r2SCAN gives CeAl2Ge2 [P-3m1] a d ln M/d ln V of 0.40 and a bulk modulus under hydrostatic loading of 70.9 GPa. r²SCAN+rVV10 gives Y8SiTe4Se3 [R-3m] a d_NN(Y–Si) of 2.78 Å, a d_NN(Y–Se) of 2.85 Å and a d_NN(Y–Te) of 3.10 Å. r2SCAN predicts that Ti2V2Rh [I4/mmm] has a d ln M/d ln V of 10.3 and a bulk modulus under hydrostatic loading of 145 GPa. r2SCAN gives YbMn2As2 [P-3m1] a maximum ρλ over the transport axes of 290 ×10⁻¹⁶ Ω m². r2SCAN gives Sr4Ca3Pt2 [C2/m] an incompressibility of 22 GPa. r2SCAN predicts that Cr2As [P4/nmm] has an incompressibility of 83 GPa. r2SCAN gives CaGe(BO3)2 [R-3] a second-order elastic constant C15 of -22.2 GPa. r2SCAN predicts that Ru3Pt [P-6m2] has an imaginary part of the interband dielectric function at 3 eV of 27 and an imaginary part of the interband dielectric function at 5 eV of 8.1. r²SCAN shifted to the HSE06 gap predicts that Rb3TaBr2F6 [C2/m] has a refractive index n_a at 589 nm of 1.48, a real part of the refractive index for E ∥ b at 589 nm of 1.49 and a refractive index along the c axis at 589 nm of 1.50. r2SCAN gives Tm3Mn3Ga2Si [P-62m] a Tm 5d orbital occupancy per atom of 2.2, an E_F-referenced center of mass of the occupied Tm 5d partial DOS of -2.14 eV, a Mn 3d orbital occupancy per atom of 5.5, an E_F-referenced center of mass of the occupied Mn 3d partial DOS of -3.13 eV, a Ga 4s orbital occupancy per atom of 1.2 and an E_F-referenced center of mass of the occupied Ga 4s partial DOS of -6.49 eV. r2SCAN gives Cs2PdPt2S4 [Fmmm] a r²SCAN bandgap excluding SOC of 1.16 eV. r2SCAN predicts that Sc4As2TeSe [P2/m] has a bare intraband plasma frequency ħω_p of 3.82 eV, an unscreened plasma energy (minimum over polarisation directions) of 3.05 eV, a lowest-energy plasmon of 17.44 eV, an opaque-surface solar absorptance α_sol of 61 %, a fraction of daylight transmitted by a 10-nm-thick film of 49 % and a hyperbolic spectral bandwidth Δ(ħω) of 0.20 eV. r²SCAN+rVV10 gives C13H18N2O7 [P1] a formation energy of -0.41 eV/atom. r2SCAN gives LaCu2In4 [Pnma] an In 5s orbital occupancy per atom of 1.2, an E_F-referenced center of mass of the occupied In 5s partial DOS of -5.63 eV, an In 5p orbital occupancy per atom of 2.1 and an E_F-referenced center of mass of the occupied In 5p partial DOS of -3.08 eV. r2SCAN gives the 119Sn Mössbauer spectrum of LaY2Ag4Sn4 [Immm] a site-averaged isomer shift δ_IS (CaSnO3 or SnO2 reference) of 1.76 mm/s. r²SCAN+U+rVV10 shifted to the HSE06 gap predicts that CsFe2PdBr8 [P1] has a refractive index in the long-wavelength limit of 2.16, an ε_inf of 4.65, a refractive index at 589 nm of 2.21, a long-wavelength birefringence of 0.069, a double refraction for 589 nm light of 0.104 and an energy at which direct absorption first reaches 1 per micrometre of 1.46 eV.